| Crystal | Symmetry | Case | Functional | Ionization potential (IP) [eV] |
|---|---|---|---|---|
| CuPt-ordered In$_2$PAs(11$\bar{2}$0) surface | - | 8.5 Å film | PBE0@PBE | 5.74 |
| cubic barium fluoride(111) surface | Fm$\bar{3}$m, No. 225 | 10.9 Å film | LDA | 7.61 |
| InTeI | - | nanosheet | r2SCAN | 6.45 |
| trigonal In$_2$AlAs$_3$(11$\bar{2}$0) surface | P3m1, No. 156 | 8.5 Å film | HSE06 | 5.50 |
| orthorhombic Ga$_3$PAs$_2$(010) surface | Imm2, No. 44 | 5.9 Å film | r2SCAN | 5.44 |
| 2H-SiC | P63mc | (10-10) surface, 16.0 Å film, hydrogen-capped | r2SCAN | 5.10 |
| orthorhombic InGaP$_2$(110) surface | Pmn2$_1$, No. 31 | 10.7 Å film | PBEsol | 4.71 |
| GeSiO4 | P21 | (001) surface, 7.0 Å film | RPBE | 7.91 |